{"formula": "monoclinic ScEr3S6", "sg": "P21/m", "xc": "a photovoltaic cell's simulation (drift-diffusion, with HSE06's gap and AMSET on r2SCAN's bands)", "PCE under a 450 nm laser [%]": 35.7, "J–V curve fill factor at a laser wavelength of 450 nm [%]": 82, "short-circuit current per unit incident power under 450 nm laser illumination [mA/W]": 330, "Voc (450 nm laser) [V]": 1.32}
{"formula": "orthorhombic ordered Mg0.5Zn0.5Te", "sg": "Pmn21", "case": "light: 450, lifetime: 1, gap: G0W0, bands: semilocal", "xc": "a photovoltaic cell's simulation (drift-diffusion, with G0W0's gap and AMSET on r2SCAN's bands)", "PCE under a 450 nm laser [%]": 0.00}